Compound  Symmetry  System  Method  Remark  Result
CH₃C(CH₂)NH₂ adsorbed on the Al-terminated NiAl(100) surface  -  -  optB88-vdW//rev-vdW-DF2  the same calculation in rev-vdW-DF2 missed its lab check  ΔE_ads (negative for stable adsorption) -2.64 eV; ΔE_f (vs. CH₄(g), NH₃(g), H₂(g)) 0.57 eV
MoSi₂  I4/mmm  interstitial Mo (Moᵢ), most stable open-site configuration found, dumbbells excluded  r2SCAN + dilute-defect thermodynamics  not checked against measurements; may not be converged with the cell's size  E_f^eff (300 °C, stoichiometric) 10.11 eV; apparent defect formation energy at 300 °C, 0.2 at.% excess Mo 6.57 eV; apparent defect formation energy at 300 °C, 0.2 at.% excess Si 12.50 eV
calcium interstitial in amorphous La₂Si₂O₇  -  charge state 0, averaged over the lowest-energy site in each cell  HSE06 on r2SCAN geometries  not checked against measurements; a learned potential made the glass  formation energy with μ_Ca set to the energy of an isolated Ca atom -2.55 eV
Al/Ru-terminated RuAl(110) with adsorbed AlH(CH₃)F  -  -  rev-vdW-DF2  this method missed its lab check on binding energies; some starts fell apart, so it may be short-lived  harmonic free energy of adsorption at 10 Pa and 200 °C -1.46 eV; harmonic free energy of adsorption at 10 Pa and 300 °C -1.20 eV; harmonic free energy of adsorption at 10 Pa and 400 °C -0.94 eV
the reaction CH3OH* → CH3* + OH* on Ir(211) precovered with 1.6 hfac per nm²  -  1.82 nm² cell, hfac: hexafluoroacetylacetonate  r2SCAN+rVV10//rev-vdW-DF2  not checked against measurements  reaction energy with each species adsorbed separately -0.71 eV
monoclinic ZrO₂  P2₁/c  substitutional Ti on the Zr site (TiZr), spin state with total moment 2 μB for defect charge +2 and 1 μB for defect charge +1  HSE06 + one-dimensional multiphonon theory  the same atoms are lower as another defect; the host also self-traps holes; from an extrapolated curve; such values missed their lab check badly, and real capture can be far faster  direct non-radiative multiphonon capture cross-section for holes at 300 K, defect initially in charge state +1 6.2e-20 cm²; direct non-radiative multiphonon capture cross-section for holes at 150 K, defect initially in charge state +1 4.5e-22 cm²; direct non-radiative multiphonon capture cross-section for holes at 450 K, defect initially in charge state +1 7.1e-19 cm²; C_p (300 K, direct multiphonon capture, defect charge q = +1 before capture) 4e-13 cm³/s; activation energy of the hole capture cross section near 300 K for charge state +1 0.17 eV
amorphous Si₄₀C₄₄H₆₀ (SiC:H, [H] = 42 at.%)  -  reaction Si-C + H2S → Si-SH + H-C of one molecule with one Si-C bond, at one 1.86 Å bond picked as typical, with the attacked Si bonded to 1 H and 3 C, and the leaving C to 4 Si at angles of 95°, 104° and 109° to the bond, at the transition state  r2SCAN+rVV10  the glass is a bond-switching model  net Bader charge of the silicon atom under attack 2.66 e; QTAIM charge of the leaving C atom -2.40 e; Bader effective charge of the S atom originating from the molecule -0.35 e; partial charge (Bader) on the transferred H 0.19 e
first intermediate in the aqueous cleavage of the Ge-O bond of Ge(OH)3-OSiH3 (a cluster model of SiGe's oxide) by H3PO4  -  1 further explicit water, etchant at 1 mol/L, associative path; at this point: adduct  B3LYP-D4/C-PCM  -  r(Ge–O_leaving) 1.830 angstrom